Formula & Space group & Functional & Remark & Highest-frequency Γ mode without LO–TO splitting [cm⁻¹] \\
\hline
francium silver fluoride (FrAgF₅) & C2/m & DFT-r2SCAN & without LO-TO splitting & 602 \\
Ga₄Al₂N₄SbP & Cm & DFT-PBEsol & without LO-TO splitting & 656 \\